Calculated properties

1. YAlN2 in P3m1: GGA-PBEsol me* 0.25 m_0
2. Ta4Nb4NiPd3 in I4mm, at 3 GPa: r2SCAN meta-GGA frequency of the lowest Γ-point optical mode (negative values denote imaginary frequencies) 60.66 1/cm
3. Y₆AlGaSe₄ in C2/m, (001)-plane biaxial strain: +1.5%, cell clamped out of plane: GGA-PBEsol electronic density of states near the Fermi level (within about 0.4 eV) 0.287 states/eV per atom, strain energy Es 5.461 meV/atom, average in-plane stress (tensile positive) 2.345 GPa
4. Ge3Sc2SeTe5 in R3m: rVV10 bulk modulus K 32 GPa